Simulation summary

| compound | symmetry | system | functional | remark | result |
|---|---|---|---|---|---|
| ScVMo2 | P2/m | -1.5% biaxial strain in the (010) plane | PET-MAD-S 1.6 (machine-learned potential) | - | softest optical mode frequency at q = 0 (negative if unstable) 152.3 cm-1 |
| rhombohedral K3SbSe4 | #161 | - | PBE | - | theoretical band-gap energy 1.4 eV |
| trigonal Pt2Al3 intermetallic | #164 | P = 10 GPa | PBE | - | N(E) within ~0.2 eV of E_F 0.166 states/eV per atom |
| trigonal Sc2BN3 | #156 | - | r2SCAN | - | effective mass of electrons 0.28 m_0 |
| trigonal TiTaCSn | #156 | - | PBE | - | N(E) within ~0.2 eV of E_F 0.787 states/eV per atom |
| tetragonal lanthanum iron gallium oxide LaFeGa2O6 | #121 | - | PBE | - | theoretical band-gap energy 0.7 eV |
| rhombohedral hafnium tin oxide HfSnO4 | #166 | - | LDA | doubtful: it includes the strain energy of another functional's geometry | formation energy per atom -2.9 eV atom⁻¹ |
| tetragonal bismuth barium niobium oxide BiBa2NbO6 | #123 | - | SevenNet-l3i5 (machine-learned potential) | - | arithmetic mean of the Voigt and Reuss shear moduli 55.78 GPa; Young's modulus (Voigt–Reuss–Hill average) 142.3 GPa; C11 229.0 GPa; C12 51.22 GPa; C13 49.08 GPa; C33 196.9 GPa |